First-principles data

We ran GGA-PBEsol on tetragonal TaRu2Al (P4/mmm) ([100]–[001] shear strain: +2.25%) and found that its electronic density of states near the Fermi level (within about 0.2 eV) is 0.229 states/eV per atom, its average band velocity magnitude at EF is 4.876 10⁵ m/s, its elastic strain energy is 2.696 meV per atom and its shear stress component is 2.652 GPa.

We ran PW91 on AgAl (R-3m) (started as CuPt type) and found that its electronic density of states near the Fermi level (within about 0.2 eV) is 0.343 states/eV per atom.

When SnSi7 (R3m) (on the lattice of GeSi7) is calculated with DFT-LDA, the electronic density of states near the Fermi level (within about 0.2 eV) is 0.098 states/eV per atom.

We ran revPBE on cubic Pb2TiTaO6 (Fm-3m) (at 4 GPa) and found that its electronic density of states near the Fermi level (within about 0.2 eV) is 0.294 states/eV per atom.

We ran revTPSS on monoclinic CoCu2Al (P2/m) and found that its electronic density of states near the Fermi level (within about 0.2 eV) is 0.543 states/eV per atom and its average band velocity magnitude at EF is 3.924 10⁵ m/s.

When Nb (Im-3m) is calculated with LDA (VWN), the electronic density of states near the Fermi level (within about 0.2 eV) is 1.438 states/eV per atom and the average band velocity magnitude at EF is 5.874 10⁵ m/s.

When cubic AuGaAl (F-43m) is calculated with GGA-PBEsol, the electronic density of states near the Fermi level (within about 0.2 eV) is 0.293 states/eV per atom, the average band velocity magnitude at EF is 11.42 10⁵ m/s, the isotropic shear modulus μ (Hill approximation) is 28.95 GPa, the VRH-averaged elastic modulus E is 79.57 GPa, the C11 is 129.0 GPa and the C12 is 93.53 GPa.

We ran GGA-PBEsol on B2 IrAl (at 6 GPa) and found that its electronic density of states near the Fermi level (within about 0.2 eV) is 0.248 states/eV per atom and its average band velocity magnitude at EF is 4.835 10⁵ m/s.